Calculated properties

crystal, symmetry, theory, computed band gap [eV]
beta-Ge3N4, P63/m, SCAN, 2.81
Mg3NCl3, Pm-3m, PBE, 2.49